First-principles data

Task: estimate the r2SCAN result for TiCuSn [P63mc].
Answer: average Bader charge of Ti 1.17 e, average Bader charge of Cu -0.56 e and average Bader charge of Sn -0.60 e

Task: estimate the r²SCAN+U shifted to the HSE06 gap result for CaFeSi2O6 [C2/c].
Answer: 589 nm refractive index along an indicatrix axis inclined at 35° to a 1.75, refractive index at 589 nm for light polarized along b 1.76 and n (λ = 589 nm, E at 50° to c) 1.78
As measured, it has a refractive index of 1.73 (hedenbergite, at 589 nm, single value).